{"compound": "Ir(cyclo[CCHCHCHCH])(CO)2 adsorbed on Si-terminated IrSi(011) (axes b < a < c)", "method": "rev-vdW-DF2", "longest C-O bond length in the adsorbate [Å]": 1.19}
{"compound": "SiClOC(CH3)(CHC(CH3)(O)) adsorbed on Ni/Si-terminated NiSi(010) (axes b < a < c)", "method": "rev-vdW-DF2", "longest C-O bond length in the adsorbate [Å]": 1.54, "r(O–Si) within the adsorbate [Å]": 1.93, "r(Si–Cl) within the adsorbate [Å]": 2.10}
{"compound": "Ru(CH3C(CH)C(CH2)CH3)(CO)3 adsorbate on the Ru(0001) slab", "method": "rev-vdW-DF2", "longest C-O bond length in the adsorbate [Å]": 1.24}
{"compound": "Mo(CO)4* on Si-terminated t-MoSi2(112)", "method": "rev-vdW-DF2", "remark": "some starts fell apart, so it may be short-lived", "longest C-O bond length in the adsorbate [Å]": 1.39}
{"compound": "SiH3OC(CH3)(CHC(CH3)(O)) adsorbed on Sc/Si-terminated ScSi(010) (axes c < a < b)", "method": "rev-vdW-DF2", "remark": "the program warned about an electronic state; a lower, chelated state may have been missed", "longest C-O bond length in the adsorbate [Å]": 1.44, "r(O–Si) within the adsorbate [Å]": 1.75, "longest Si-H bond length in the adsorbate [Å]": 1.71}
{"compound": "Al(C2H5)(acac) adsorbed on Al-terminated θ-CuAl2(001)", "system": "acac: acetylacetonate", "method": "rev-vdW-DF2", "longest C-O bond length in the adsorbate [Å]": 1.50}
{"compound": "Zn(C2H5)(acac) adsorbate on Rh(111)", "system": "acac: acetylacetonate", "method": "rev-vdW-DF2", "longest C-O bond length in the adsorbate [Å]": 1.37}
{"compound": "Ti(CH3CH(CH3)O)(CH3C(CH3)O) adsorbed on Al-terminated Al3Ti(110)", "method": "rev-vdW-DF2", "remark": "the program warned about an electronic state", "longest C-O bond length in the adsorbate [Å]": 1.50}
{"compound": "Ni(CH3N(CH3)CH2C(CH3)O)(dmap) adsorbed on Si-terminated NiSi2(111)", "system": "dmap: 1-dimethylamino-2-propoxide", "method": "rev-vdW-DF2", "longest C-O bond length in the adsorbate [Å]": 1.43, "r(Ni–N) within the adsorbate [Å]": 2.08, "longest C-N bond length in the adsorbate [Å]": 1.51, "r(Ni–O) within the adsorbate [Å]": 1.92}
{"compound": "MoO2(acac)2 adsorbed on Mo(110) precovered with 4.6 H per nm²", "system": "1.75 nm² cell, acac: acetylacetonate", "method": "rev-vdW-DF2", "remark": "an adsorbed state may be short-lived", "longest C-O bond length in the adsorbate [Å]": 1.44}
{"compound": "Ti(CH3CH(CH3)O)3(CH3C(CH3)O) adsorbed on Al-terminated γ-TiAl(110)", "method": "rev-vdW-DF2", "longest C-O bond length in the adsorbate [Å]": 1.50}